[RPBE] Mg_Mo substitutional defect at the coincidence-site interface of tetragonal-phase MoSi2(110) and Ti-terminated TiN(111), one solute atom per 0.71 nm², matched at 4:9 surface cells, rotated by 0.1°, TiN strained by 0.9% and 0.6% (remark: not checked against measurements; an idealized interface, with no sites tried inside the TiN): segregation energy from a substitutional site in bulk MoSi2 (negative if bound) (most stable site) = -1.25 eV